First-principles data

Formula  Space group  System  Method  Result  experimental value
NbOBrI2  C2/m  Zr replacing Nb, on 1 of 6 sublattice sites  rVV10  calculated largest spacing between adjacent energy levels near the Fermi level 0.627 eV; calculated energy of the lowest unoccupied state relative to the highest occupied state 0.000 eV  -
KInO2  R-3m  -  HSE06  calculated largest spacing between adjacent energy levels near the Fermi level 3.728 eV; calculated energy of the lowest unoccupied state relative to the highest occupied state 3.728 eV  -
β-TaNO  P21/c  Se substituting for Ta, 1 in 8  r2SCAN  calculated largest spacing between adjacent energy levels near the Fermi level 1.405 eV; calculated energy of the lowest unoccupied state relative to the highest occupied state 0.399 eV  undoped TaNO (P21/c): band gap 2.29 eV
β-GaS  -  -  GW (G0W0 from r2SCAN)  calculated largest spacing between adjacent energy levels near the Fermi level 2.618 eV; calculated energy of the lowest unoccupied state relative to the highest occupied state 2.618 eV  band gap 2.5 eV
rhombohedral LaAlO3  R-3c  Ni substituting for Al, 12.5% Ni  sX-LDA  calculated largest spacing between adjacent energy levels near the Fermi level 4.374 eV; calculated energy of the lowest unoccupied state relative to the highest occupied state 0.000 eV; total magnetization of the cell 1 μB; largest single-site spin moment (m_max) 1.607 μB  undoped LaAlO3 (perovskite, R-3c): band gap 5.6 eV
Ga3Al3N2P4  Pm  neutral antisite Ga on the Al sublattice (site 2 of 3), 24 atoms per supercell  HSE06  calculated largest spacing between adjacent energy levels near the Fermi level 0.996 eV; calculated energy of the lowest unoccupied state relative to the highest occupied state 0.996 eV  -
In3Ga2Al2As7  P1  -  HSE06  calculated largest spacing between adjacent energy levels near the Fermi level 1.194 eV; calculated energy of the lowest unoccupied state relative to the highest occupied state 1.194 eV  -
Ba2TiSnO6  Fm-3m  -  HSE06  calculated largest spacing between adjacent energy levels near the Fermi level 4.581 eV; calculated energy of the lowest unoccupied state relative to the highest occupied state 4.581 eV  -